DFT results

- δ-Al₃Pd₂: r2SCAN meta-GGA frequency of the lowest Γ-point optical mode (negative values denote imaginary frequencies) 148.5 cm-1
- Ga2S2Te (space group I41md): r2SCAN meta-GGA lattice constant a 7.139 Å, c lattice constant 10.23 Å, ρ 4.220 g cm⁻³, mean nearest-neighbor separation 2.350 Å, average distance between Ga and its 4 nearest neighbours 2.389 Å
- SnS₂ (tin sulfide) (space group P4₂/nmc, tetragonal): r²SCAN+D3(BJ) atomic volume 25.8 Å^3/atom
- AlScZr₂ intermetallic (space group P4mm, tetragonal): AM05 atomic volume 20.8 Å^3/atom
- KAgF2 (space group R-3m): r2SCAN meta-GGA atomic volume 20.9 Å^3/atom
- Ti₂VAlC₂ (titanium vanadium aluminum carbide) (space group P3m1, trigonal): r²SCAN+rVV10 electronic density of states near the Fermi level (within about 0.4 eV) 0.358 states/eV per atom
- InGaB2Sb4 (space group Amm2): HISS theoretical minimum direct energy gap 0.271 eV, arithmetic mean of the Voigt and Reuss shear moduli 49.61 GPa, Hill-averaged Young's modulus 121.9 GPa, VRH Poisson's ratio 0.229, Vickers hardness HV from an empirical formula 7.491 GPa, longitudinal sound velocity vl (polycrystalline) 4.845 km s⁻¹
- LiSbF6 (space group Fm-3m): DFT (PBEsol) frequency of the lowest Γ-point optical mode (negative values denote imaginary frequencies) -40.55 cm-1, mean high-frequency relative permittivity 1.931, polarization-averaged long-wavelength refractive index 1.389, extraordinary minus ordinary refractive index 0.000